DFT results

Cs3Na2I3Br2 [I4/mmm]
functional: r2SCAN+rVV10 shifted to the HSE06 gap
static refractive index n(0): 1.69
electronic dielectric constant: 2.86
refractive index at 589 nm: 1.73
zero-frequency electronic birefringence Δn(0): 0.002
birefringence at 589 nm: 0.001
constringence: 28

BaTiGeO5 [C2/c]
functional: r2SCAN shifted to the HSE06 gap
static refractive index n(0): 2.02
electronic dielectric constant: 4.07
refractive index at 589 nm: 2.08
zero-frequency electronic birefringence Δn(0): 0.176
birefringence at 589 nm: 0.207
constringence: 23

LiPbPaS4 [Imma]
functional: r2SCAN+rVV10 shifted to the HSE06 gap
static refractive index n(0): 2.47
electronic dielectric constant: 6.10
refractive index at 589 nm: 2.67
zero-frequency electronic birefringence Δn(0): 0.197
birefringence at 589 nm: 0.245
photon energy hν at the 1 per micron onset of direct absorption: 2.48 eV

Ba2SmMoO6 [P-1]
functional: r2SCAN+U shifted to the HSE06 gap
static refractive index n(0): 2.20
electronic dielectric constant: 4.85
refractive index at 589 nm: 2.28
zero-frequency electronic birefringence Δn(0): 0.055
birefringence at 589 nm: 0.053
photon energy hν at the 1 per micron onset of direct absorption: 3.07 eV